First-principles data

r²SCAN on HSE06 geometries gives the $\mathrm{H_{i}}$–$\mathrm{Nb_{Hf}}$ center in monoclinic HfO$_{2}$ (P2$_{1}$/c, no. 14) (charge +1, spin 1/2, about C1 symmetry, nucleus: Nb with 7 O at 2.05 to 2.20 Å and 1 H at 2.33 Å, part of the defect and with the most spin) a spin density integrated over the atom's Voronoi cell of 0.743 electrons.
HSE06 predicts that P on Si's site next to a vacancy of Si in 3C-SiC (F-43m) (3C polytype, charge 0, spin 3/2, about Cs symmetry, nucleus: Si with 4 C at 1.83 to 1.92 Å, 4.91 Å from the atom with the most spin, mean of 2 alike) has a spin density integrated over the atom's Voronoi cell of 0.007 electrons, a l = 0 projected spin population in the atom's PAW sphere of -0.003 electrons, a p contribution to the site's PAW-sphere spin magnetisation of -0.007 electrons and an integrated d spin density inside the atomic PAW sphere of 0.010 electrons.
DD-PBE0 on HSE06 geometries predicts that Al on Si's site next to Se on Si's site in diamond cubic Si (Fd-3m) (charge 0, spin 1/2, about C3v symmetry, nucleus: Si with 4 Si at 2.36 Å, 3.7 Å from the atom with the most spin, mean of 6 alike) (remark: probably depends on the cell's size) has a spin density integrated over the atom's Voronoi cell of 0.013 electrons.